DFT results

monoclinic intermetallic Au3Ag2Zn2 in C2/m, (001)-oriented surface, 12.6 Å film | GGA-PBEsol (remark: doubtful) | mean density of states in a window of roughly ±0.2 eV centred on EF: 0.315 states/eV per atom